First-principles data

CsAu3Se2 (space group P-3m1), biaxially strained by -2.25% in the (10-10) plane by GGA-PBE => calculated lowest direct bandgap 2.248 eV